First-principles data

With r2SCAN+SOC, we obtain for the (11-20) surface of ScZrN2 (space group R-3m) (11.2 Å film) a vacuum work function of 2.49 eV.
With OFR2, we obtain for a neutral As vacancy (site 3 of 4) in Ga2AlAs3 (space group R3) (48-atom cell) (remark: doubtful) a total magnetic moment per cell of 0.248 Bohr magnetons and a maximum site-projected spin moment of 0.022 Bohr magnetons.
Calculations on MgZnSi2O6 (space group C2/c) with SevenNet-l3i5 (machine-learned potential) (remark: without LO-TO splitting) yield a highest phonon wavenumber at q = 0 (without LO–TO splitting) of 1033 cm^-1.
With PBEsol, we obtain for a neutral silicon-on-molybdenum antisite defect (Si_Mo) in NbWMo2Si8 (space group I4/mmm) (24 atoms/cell) a density of states N(E) averaged over approximately EF ± 0.4 eV of 0.279 states/eV per atom.
With r2SCAN+rVV10, we obtain for PbN3Br (space group Pnma) a hole effective mass (harmonic mean over directions) of 0.708 m₀.
With PET-OMAD-S (machine-learned potential), we obtain for Cs2Li2CdHgSe4 (space group C222) a G_Hill of 14.08 GPa, a Young's modulus (Voigt–Reuss–Hill average) of 35.21 GPa, a Γ-point frequency of the computational cell's topmost phonon branch of 314.9 cm^-1, an excess enthalpy over a mechanical mixture of I-4m2 CsLiHgSe2 and I-4m2 CsLiCdSe2 of 0.821 meV atom⁻¹, a VRH Poisson's ratio of 0.250 and a longitudinal sound velocity vl (polycrystalline) of 2.768 km s⁻¹.
Calculations on a neutral gold-site vacancy (V_Au) (next to 10 Au and 2 Cu) in Au5Cu (space group P-62m) (36 atoms/cell) with N12 yield a density of states N(E) averaged over approximately EF ± 0.4 eV of 0.319 states/eV per atom.
Calculations on Cd2HgZnTe4 (space group R3m) with revPBE0 yield a calculated widest DOS gap near the Fermi level EF of 1.661 eV and a calculated E_gap (HOMO-LUMO) of 1.661 eV.
With PBEsol, we obtain for the (110) surface of ScAuZnAl (space group F-43m) (6.8 Å film) a vacuum work function of 4.15 eV.
With rVV10, we obtain for Ru substituting for In in β-InSe (space group P63/mmc) (1 in 16) a calculated E_gap (HOMO-LUMO) of 0.000 eV.
Calculations on a neutral calcium-site vacancy (V_Ca) in Ca2Pt4Ga3Al (space group P-4m2) (30-atom supercell, elemental reference states) with r2SCAN+SOC (remark: doubtful: it includes the strain energy of another functional's geometry) yield a defect formation enthalpy ΔHf of 3.42 eV.
Calculations on Li3Ti4O8 (space group C2/m) with r2SCAN yield a density of states N(E) averaged over approximately EF ± 0.4 eV of 0.244 states/eV per atom.